Calculated properties

1. oxygen interstitial near the heterointerface of an amorphous SiO2 film on amorphous InGaZnO4, 1.2 Å into the amorphous InGaZnO4 from interface 1, bonded to 1 In + 1 O at charge +2, bonded to 2 Ga + 1 In at charge -2: HISS (remark: one site in one model; includes a wider rearrangement of the stack; not converged with the cell's size; the same calculation in HSE06 missed its lab check) defect level (+2/+1) above EV of a-InGaZnO4 1.48 eV